formula, symmetry, case, theory, strain energy Es [meV per atom], uniaxial tensile stress (negative in compression) [GPa]
BaMgAu, P-62m, -1.5% uniaxial strain along [11-20], r2SCAN, -2.371, -0.136